Simulation summary

Task: estimate the HSE06 result for KGaSiS4 (I-4, No. 82).
Answer: energy of formation -0.95 eV/atom

Q: What does PBEsol give for Ga3BAs4 (P3m1, No. 156)?
A: The energy of formation is -0.08 eV/atom.

Q: What does PBEsol give for KVS2 (R3m, No. 160)?
A: The energy of formation is -1.04 eV/atom.

Q: What does rSCAN give for Ag3CuBr8 (R-3m, No. 166) (remark: doubtful: it includes the strain energy of another functional's geometry)?
A: The energy of formation is -0.34 eV/atom.

Task: estimate the N12 result for AuIn3P2Te2 (P-4m2, No. 115).
Answer: energy of formation -0.15 eV/atom

Task: estimate the PBEsol result for La3Pd4Si4 (Immm, No. 71).
Answer: energy of formation -0.97 eV/atom

Q: What does BEEF-vdW give for Mn3Fe2Co (Cm, No. 8) (remark: doubtful: it includes the strain energy of another functional's geometry)?
A: The energy of formation is 0.12 eV/atom.

Task: estimate the MS1 result for Ba3SrO4 (Amm2, No. 38).
Answer: energy of formation -2.64 eV/atom